{"compound": "ordered Zr0.5Ti0.5Zn2", "space_group": "F-43m", "method": "MACE-MPA-0 (machine-learned potential)", "volume per atom [Å³/atom]": 16.0}
{"compound": "ordered Ga0.5Al0.5BN2", "space_group": "R3m", "system": "-0.5% biaxial strain in the (0001) plane", "method": "DFT (PBEsol)", "volume per atom [Å³/atom]": 8.3}
{"compound": "RuAgZn2", "space_group": "P4/mmm", "system": "on the lattice of RuCuZn2", "method": "DFT (PBEsol)", "bulk resistivity at room temperature [μΩ·cm]": 4.5}
{"compound": "Be5Ti", "space_group": "P6/mmm", "system": "on the lattice of Be5Zr", "method": "r2SCAN meta-GGA", "nearest-neighbor distance averaged over all atoms [Å]": 2.252, "Ti-site bond length averaged over the 18 nearest neighbours [Å]": 2.788}
{"compound": "ordered Cd0.6Zn0.4S0.8Se0.2", "space_group": "R3m", "system": "-1.5% uniaxial strain along [11-20]", "method": "r2SCAN meta-GGA", "lowest zone-center optical phonon frequency (negative if imaginary) [1/cm]": 25.67}
{"compound": "In2AlGaTe2Se2", "space_group": "P1", "method": "MS0", "remark": "doubtful: it includes the strain energy of another functional's geometry", "heat of formation [eV atom⁻¹]": -0.43}
{"compound": "TeO2", "space_group": "Pmc21", "method": "rVV10", "lowest zone-center optical phonon frequency (negative if imaginary) [1/cm]": -52.92}
{"compound": "SrIn2Se4", "space_group": "I422", "system": "on the lattice of CaIn2Se4", "method": "evGW0@r2SCAN", "calculated smallest direct gap [eV]": 3.249}
{"compound": "ScYInGa", "space_group": "P4mm", "system": "on the lattice of LaYInGa", "method": "DFT (PBEsol)", "phonon-limited basal-plane resistivity at 300 K [μΩ·cm]": 52.73, "c-axis resistivity due to electron-phonon scattering at 300 K [μΩ·cm]": 61.30, "e-ph coupling constant": 0.608, "300 K electron mean free path [nm]": 3.488}
{"compound": "TiRuO3", "space_group": "R-3", "method": "r2SCAN+rVV10", "volume per atom [Å³/atom]": 10.3}
{"compound": "GaBNP", "space_group": "P3m1", "system": "-3% biaxial strain in the (10-10) plane", "method": "PBEsol on HSE06 bands + SOC", "isotropically averaged electron mobility μ_e at 300 K [cm²/(V s)]": 964.9, "mean μ_e in the strained plane at 300 K [cm²/(V s)]": 981.5, "μ_e at 300 K (⊥ strained plane) [cm²/(V s)]": 931.5, "μ_p at 300 K (isotropic average) [cm²/(V s)]": 309.4, "mean in-plane hole mobility at 300 K (plane of strain) [cm²/(V s)]": 349.6, "hole mobility μ_⊥ at 300 K (perpendicular to the strain plane) [cm²/(V s)]": 229.0}
{"compound": "Ti2NbV2Fe", "space_group": "C2/m", "method": "r2SCAN meta-GGA", "volume per atom [Å³/atom]": 15.0}
{"compound": "ordered WS0.75Se1.25", "space_group": "P3m1", "system": "-2.4% biaxial strain in the (0001) plane", "method": "r2SCAN+D3(BJ)", "remark": "without LO-TO splitting", "highest Γ-point phonon frequency [1/cm]": 432}
{"compound": "LuCoH6", "space_group": "R-3m", "system": "+2.25% biaxial strain in the (0001) plane", "method": "DFT (PBEsol)", "volume per atom [Å³/atom]": 6.9}
{"compound": "Y2CuAu", "space_group": "Fm-3m", "method": "SCAN+rVV10", "volume per atom [Å³/atom]": 21.5}
{"compound": "Li4ZnAs2", "space_group": "R-3m", "method": "PBE0", "calculated bandgap energy [eV]": 2.01}